[HSE06 hybrid DFT] Ti3TaCoAl5 [P4mm]: average DOS within approximately ±0.2 eV of the Fermi level = 0.522 states/eV per atom
[DFT-LDA] SrBiO2Cl [P21/m], (010) surface, 6.3 Å film (remark: doubtful: it includes the strain energy of another functional's geometry): surface energy γ = 0.66 J/m^2